{"formula": "gas-phase dissociative ionization e⁻ + Sb(SiMe3)3 → Sb(SiMe3)2⁺ + SiMe3 + 2 e⁻", "xc": "r2SCAN-D4//ωB97X-D3(BJ)", "remark": "not checked against measurements; a ground state's spin is unsure", "thermodynamic threshold (T = 0 K) [eV]": 9.70}
{"formula": "dissociative ionization of gaseous BiBr by electron impact to form Bi⁺ + Br + 2 e⁻", "xc": "ωB97M-V//ωB97X-D3(BJ)", "remark": "not checked against measurements; an atom's spin-orbit lowering may be too small", "thermodynamic threshold (T = 0 K) [eV]": 9.82}